DFT results

* trigonal zirconium titanium tin selenide ZrTiSnSe6 in P3m1, no. 156, under uniaxial strain of +1.5% in the [0001] direction: HSE06+D3 calculated energy band gap 0.70 eV
* anti-Ruddlesden-Popper Ca4Sb2O in I4/mmm, no. 139: r2SCAN0 calculated smallest direct gap 2.844 eV